r²SCAN-D4//ωB97X-D3(BJ) run on dissociation of AlCl2(SH) into AlCl(SH) and Cl in the gas phase (remark: not checked against measurements) finished: D_0 = 4.89 eV